DFT results

[r2SCAN on r2SCAN+rVV10 geometries] bare C54-TiSi2(001), Si atom (bonded to H, and to 2 Si and 2 Ti of the surface) of intact adsorbed SiH3, coverage 0.64 per nm² (remark: the thin slab distorts; the surface is metastable, as it has a lower form): atoms-in-molecules (AIM) charge on Si in the ground state = 1.32 e, final-state Bader charge of Si, including the core-hole charge = -0.11 e, adsorbate Bader electron gain in the core-hole state (overstates charge transfer) = 2.09